* Ta6NbC7 (space group R-3m), +2% biaxial strain parallel to (0001), zero out-of-plane strain: PET-MAD-S 1.6 (machine-learned potential) E_strained − E_unstrained 15.11 meV atom⁻¹, avg. in-plane stress (+ = tension) 10.62 GPa